RbF (Pm-3m) by HSE06 hybrid DFT → computed band gap E_g 8.4 eV; vs experimental value: RbF (Fm-3m): band gap = 10.4 eV
Fe1 H1 Ni1 O3 (#160) by HSE06 hybrid DFT → computed band gap E_g 2.7 eV